First-principles data

compound  case  functional  remark  result
amorphous Al0.9Zr0.1O1.33N0.15 on GaN  -  r2SCAN with hybrid band edges  a learned potential made the glass; this method failed a lab check: barrier for electrons  conduction band offset (Al0.9Zr0.1O1.33N0.15 minus GaN) 2.28 eV
Fd-3m La2Zr2O7(110) on P2/c InNbO4(110)  -  r2SCAN+rVV10 with HSE06 band edges  -  hole barrier from La2Zr2O7 into InNbO4 0.35 eV; electron barrier from InNbO4 into La2Zr2O7 1.03 eV
B in place of Si at the interface of Ti3SiC2(0001) on 4H-SiC(0001)  3.05×10¹⁴ per cm²  DFT-r2SCAN  a lone dopant may differ; an idealized interface; this method failed its lab check on Si and Ge  electron barrier change due to interface doping, ΦBn(doped) − ΦBn(clean) -0.10 eV
BaPbO3(110)/InGaN2(100) [wurtzite (11-20)]  -  r2SCAN+rVV10  -  work of separation 1.66 J m-2; minimum interfacial distance 1.86 Å; interface dipole Δ -0.39 eV